First-principles data

Calculations on interstitial Ir in monoclinic HfO2 [P21/c] (charge 0, spin 1/2, about C1 symmetry, nucleus: O with 3 Hf at 2.13 to 2.22 Å and 1 Ir at 2.15 Å, 2.15 Å from the atom with the most spin) with DD-PBE0 on HSE06 geometries (remark: this charge is never the stable one) yield a ¹⁷O A_iso of -45.3 MHz, an anisotropic ¹⁷O hyperfine coupling constant b (A∥ = a + 2b) of -21.7 MHz, a ¹⁷O quadrupolar coupling constant C_Q of -3.67 MHz and a site spin magnetisation (Voronoi-cell integration) of 0.127 electrons.